Computed values

Nb2TaC2 (C2/c) by r2SCAN meta-GGA → V/N 13.1 Å3/atom
USn (R-3m) by WC → calculated band gap 0.00 eV